Calculated properties

| Crystal | Theory | Remark | Theoretical gate dielectric bandgap [eV] |
|---|---|---|---|
| GaN/a-Mg0.8B0.2O1.1 interface | dielectric-dependent PBE0 | a learned potential made the glass | 6.463 |
| 4H-SiC/a-Al0.7Ca0.3O1.35 interface | dielectric-dependent PBE0 | a learned potential made the glass | 6.869 |
| 4H-SiC/a-B0.5Si0.5O0.7N0.7 interface | dielectric-dependent PBE0 | a learned potential made the glass | 6.716 |
| amorphous Al0.5Ca0.5O0.76N0.33 on 4H-SiC | dielectric-dependent PBE0 | a learned potential made the glass | 4.347 |